Relaxed structures from a DFT study of a free-standing (100) film of 8 cation layers cut from polar orthorhombic (Pca21) HfO2; polar axis c, with 2 H2O taken up on each face per 25 Å² cell

They can include metastable forms, forms that only their symmetry keeps from distorting, and reference structures, such as a clean host or a free molecule. Many lattices were held, and may come from another functional. Learned potentials proposed many of the starting structures, and made any amorphous part.

A film (8 H, 16 Hf and 36 O atoms), relaxed in r2SCAN+rVV10:
60
Lattice="5.0147 0 0 0 5.0381 0 0 0 38" pbc="T T F"
H 0.76 3.369 7.012
O 0.337 3.659 7.82
H 2.243 1.759 8.047
H 3.647 4.339 8.213
H 0.32 0.573 8.273
O 2.627 2.42 8.63
O 2.998 4.93 8.647
O 0.476 0.737 9.217
Hf 1.377 3.796 9.609
Hf 3.655 1.283 10.095
O 4.667 3.149 10.499
O 2.259 0.019 11.119
O 2.336 2.545 11.242
O 4.653 0.609 11.792
Hf 3.689 3.805 12.288
Hf 1.364 1.281 12.651
O 0.379 3.12 13.148
O 2.74 0.02 13.707
O 2.728 2.539 13.85
O 0.388 0.598 14.398
Hf 1.362 3.8 14.908
Hf 3.689 1.28 15.255
O 4.668 3.116 15.766
O 2.319 0.02 16.314
O 2.321 2.539 16.463
O 4.667 0.596 17.009
Hf 3.69 3.799 17.521
Hf 1.362 1.28 17.866
O 0.385 3.115 18.379
O 2.732 0.021 18.925
O 2.732 2.54 19.075
O 0.385 0.596 19.622
Hf 1.363 3.8 20.133
Hf 3.691 1.281 20.478
O 4.668 3.117 20.991
O 2.322 0.022 21.537
O 2.32 2.54 21.686
O 4.669 0.599 22.235
Hf 3.691 3.802 22.745
Hf 1.363 1.283 23.092
O 0.39 3.12 23.601
O 2.73 0.024 24.149
O 2.742 2.542 24.292
O 0.381 0.604 24.852
Hf 1.367 3.804 25.349
Hf 3.692 1.29 25.712
O 4.655 3.132 26.207
O 2.338 0.03 26.758
O 2.261 2.542 26.881
O 4.67 0.634 27.501
Hf 3.658 3.807 27.905
Hf 1.381 1.282 28.391
O 0.479 3.261 28.783
O 3.001 2.415 29.352
O 2.63 4.944 29.37
H 0.323 3.095 29.727
H 3.65 1.825 29.787
H 2.246 4.282 29.952
O 0.341 1.148 30.18
H 0.761 0.853 30.988

A film (8 H, 16 Hf and 36 O atoms), relaxed in r2SCAN+rVV10:
60
Lattice="5.0147 0 0 0 5.0381 0 0 0 37.9" pbc="T T F"
H 0.74 3.319 6.984
O 0.332 3.638 7.79
H 2.232 1.722 8.023
H 0.312 0.531 8.241
H 3.644 4.308 8.184
O 2.619 2.387 8.6
O 2.996 4.897 8.62
O 0.471 0.706 9.183
Hf 1.375 3.768 9.579
Hf 3.652 1.254 10.064
O 4.666 3.118 10.47
O 2.255 5.031 11.089
O 2.333 2.518 11.211
O 4.651 0.581 11.761
Hf 3.687 3.778 12.258
Hf 1.362 1.255 12.62
O 0.376 3.093 13.119
O 2.738 5.034 13.677
O 2.725 2.515 13.82
O 0.386 0.572 14.368
Hf 1.361 3.775 14.878
Hf 3.688 1.257 15.225
O 4.667 3.092 15.736
O 2.318 5.035 16.284
O 2.32 2.516 16.433
O 4.667 0.574 16.979
Hf 3.69 3.777 17.492
Hf 1.362 1.259 17.837
O 0.385 3.094 18.349
O 2.732 0 18.896
O 2.732 2.519 19.045
O 0.385 0.577 19.593
Hf 1.363 3.78 20.104
Hf 3.691 1.262 20.45
O 4.667 3.099 20.962
O 2.322 0.003 21.51
O 2.319 2.523 21.655
O 4.668 0.583 22.207
Hf 3.69 3.783 22.715
Hf 1.365 1.265 23.064
O 0.391 3.105 23.573
O 2.732 0.005 24.128
O 2.744 2.525 24.258
O 0.386 0.591 24.821
Hf 1.363 3.786 25.319
Hf 3.692 1.272 25.684
O 4.65 3.122 26.18
O 2.325 0.009 26.747
O 2.271 2.52 26.836
O 4.68 0.635 27.455
Hf 3.644 3.798 27.874
Hf 1.381 1.287 28.366
O 0.506 3.256 28.714
O 2.994 2.425 29.321
O 2.625 4.963 29.345
H 0.782 3.649 29.553
H 3.761 1.956 29.713
H 3.316 0.237 29.955
O 0.151 0.892 30.06
H 0.587 0.902 30.916

A film (8 H, 16 Hf and 36 O atoms), relaxed in r2SCAN+rVV10:
60
Lattice="5.0147 0 0 0 5.0381 0 0 0 37.9" pbc="T T F"
H 0.568 3.38 7.013
O 0.131 3.373 7.869
H 3.3 2.723 7.974
H 3.743 4.443 8.215
H 0.765 1.101 8.376
O 2.606 2.412 8.582
O 2.975 4.911 8.607
O 0.487 0.704 9.213
Hf 1.363 3.775 9.562
Hf 3.626 1.249 10.053
O 4.662 3.123 10.474
O 2.251 5.011 11.091
O 2.306 2.501 11.179
O 4.631 0.574 11.747
Hf 3.672 3.764 12.243
Hf 1.344 1.241 12.607
O 0.366 3.083 13.106
O 2.724 5.02 13.668
O 2.713 2.5 13.797
O 0.371 0.561 14.353
Hf 1.346 3.761 14.861
Hf 3.67 1.242 15.209
O 4.648 3.08 15.717
O 2.299 5.021 16.27
O 2.301 2.502 16.411
O 4.647 0.56 16.962
Hf 3.671 3.762 17.472
Hf 1.344 1.242 17.818
O 0.368 3.079 18.328
O 2.715 5.022 18.878
O 2.714 2.503 19.022
O 0.368 0.56 19.572
Hf 1.344 3.762 20.082
Hf 3.672 1.243 20.427
O 4.647 3.08 20.938
O 2.301 5.022 21.488
O 2.299 2.503 21.63
O 4.648 0.562 22.182
Hf 3.671 3.762 22.691
Hf 1.346 1.243 23.039
O 0.371 3.081 23.547
O 2.713 5.02 24.103
O 2.724 2.502 24.232
O 0.366 0.566 24.793
Hf 1.344 3.761 25.292
Hf 3.672 1.246 25.657
O 4.631 3.095 26.153
O 2.306 5.021 26.721
O 2.251 2.493 26.809
O 4.661 0.607 27.426
Hf 3.625 3.77 27.847
Hf 1.362 1.258 28.338
O 0.487 3.226 28.687
O 2.974 2.395 29.293
O 2.606 4.934 29.318
H 0.764 3.621 29.524
H 3.742 1.928 29.686
H 3.3 0.208 29.925
O 0.131 0.859 30.031
H 0.569 0.861 30.887
